Q: What does r²SCAN give for Al$_2$BiSbO$_8$ (space group Cmmm, No. 65)?
A: The rms displacement of Sb along the a axis at 298 K is 0.048 Å, the root-mean-square displacement of antimony atoms along b at 298 K is 0.056 Å, the root mean square atomic displacement (Sb, ∥ c, 298 K) is 0.043 Å, the rms displacement of O along the a axis at 298 K is 0.074 Å, the root-mean-square displacement of oxygen atoms along b at 298 K is 0.071 Å and the root mean square atomic displacement (O, ∥ c, 298 K) is 0.062 Å.

Task: estimate the r²SCAN result for Sr2YAg5S6 (space group C2/m).
Answer: rms displacement of Y along the a axis at 298 K 0.092 Å, root-mean-square displacement of yttrium atoms along b at 298 K 0.088 Å, root mean square atomic displacement (Y, ∥ c, 298 K) 0.096 Å, rms displacement of S along the a axis at 298 K 0.103 Å, root-mean-square displacement of sulfur atoms along b at 298 K 0.113 Å and root mean square atomic displacement (S, ∥ c, 298 K) 0.106 Å

Q: What does r²SCAN give for K$_2$O$_2$ (potassium peroxide) (space group Cmce, No. 64) (T = 300 K)?
A: The lattice contribution to the thermal conductivity is 3.2 W m⁻¹ K⁻¹, the monoisotopic lattice thermal conductivity is 3.2 W m⁻¹ K⁻¹, the lattice thermal conductivity at a grain size of 100 nm is 2.4 W m⁻¹ K⁻¹, the lattice thermal diffusivity is 1.6 mm²/s, the volumetric heat capacity at constant volume is 1.94 MJ/(m³ K) and the C$_v$-weighted anharmonic phonon linewidth as % of frequency is 6.8.

Task: estimate the r²SCAN result for Zr$_4$Sr$_4$O$_{11}$ (space group Pm, No. 6).
Answer: electronic dielectric constant 6.63, ε$_{ion}$ 36.6, refraction index 2.58, linear birefringence 0.196, sub-gap reflectivity R 0.194 and electronic dipole polarizability 43.4 Å³ per formula unit

Task: estimate the r²SCAN result for IrRu$_7$O$_{16}$ (space group Immm, No. 71).
Answer: thermal expansion coefficient along the a axis at 300 K 6.5 10⁻⁶/K, linear thermal expansion coefficient α$_b$ at 300 K 6.6 10⁻⁶/K and α$_c$(300 K) -0.4 10⁻⁶/K

Task: estimate the r2SCAN + spin-orbit coupling result for electrons in SrCaSb (space group I4/mmm) (remark: The undoped crystal's own electrons and holes change the coefficient by 10 μV/K or more up to 10¹⁸ per cm³ at 300 K, up to 10¹⁹ at 600 K and up to 10²⁰ at 900 K, and the second set's often at heavier doping and lower temperature too. Those values hang on the gap, and on giving electrons and holes the same relaxation time. r2SCAN usually makes a gap too narrow. HSE06 gives these bands a gap of 0.59 eV).
Answer: peak τ-scaled power factor σS²/τ at 300 K 16 ×10¹⁰ W/(m K² s), peak τ-scaled power factor σS²/τ at 600 K 36 ×10¹⁰ W/(m K² s) and peak τ-scaled power factor σS²/τ at 900 K 56 ×10¹⁰ W/(m K² s)

Q: What does r2SCAN and r2SCAN+rVV10 give for Zn$_3$HgTe$_4$ (space group Pmn2$_1$, No. 31)?
A: The maximum polar-mode LO frequency ω$_{LO}$ is 202 cm⁻¹.

Task: estimate the r²SCAN result for Nd$_3$WO$_9$B (space group P6$_3$, No. 173).
Answer: phonon free energy at 50 K 74 meV atom⁻¹, phonon free energy at 100 K 73 meV atom⁻¹, phonon free energy at 200 K 63 meV atom⁻¹, phonon free energy at 298 K 46 meV atom⁻¹, phonon free energy at 600 K -40 meV atom⁻¹ and phonon free energy at 1000 K -208 meV atom⁻¹

Q: What does r2SCAN+rVV10 give for InAsSe$_3$ (space group Cmc2$_1$, No. 36)?
A: The calculated smallest direct gap is 1.43 eV.

Task: estimate the r2SCAN+rVV10 result for SnZrO$_3$ (space group R-3, No. 148) (T = 600 K).
Answer: frequency ω at which the normalized cumulative κ$_L$ of 100 nm grains reaches 50% 54 cm⁻¹ and frequency ω at which the normalized cumulative κ$_L$ of 100 nm grains reaches 90% 152 cm⁻¹

Task: estimate the r2SCAN + spin-orbit coupling result for electrons in CoB (space group Pnma) (remark: The undoped crystal's own electrons and holes change the coefficient by 10 μV/K or more up to 10²⁰ per cm³ at 300 K, up to 10²¹ at 600 K and up to 10²¹ at 900 K, and the second set's often at heavier doping and lower temperature too. Those values, of which some even have their sign reversed, hang on the overlap, and on giving electrons and holes the same relaxation time. r2SCAN can close a real gap. HSE06 gives these bands a gap of 0.11 eV).
Answer: thermoelectric power (TEP) at 600 K with doping of 1e+18 per cubic centimetre -9 μV/K, thermoelectric power (TEP) at 600 K with doping of 1e+19 per cubic centimetre -10 μV/K, thermoelectric power (TEP) at 600 K with doping of 1e+20 per cubic centimetre -20 μV/K and thermoelectric power (TEP) at 600 K with doping of 1e+21 per cubic centimetre -89 μV/K

Q: What does r²SCAN give for Nb$_3$Bi$_2$S$_6$ (space group P6$_3$/mcm, No. 193)?
A: The max. phonon frequency is 426 cm⁻¹, the average phonon frequency is 229 cm⁻¹, the T$_D$ derived from the average phonon frequency is 440 K, the max. phononic bandgap width is 55 cm⁻¹, the energy of zero-point lattice vibrations is 42.6 meV atom⁻¹ and the c$_V$(298 K) is 0.273 J g⁻¹ K⁻¹.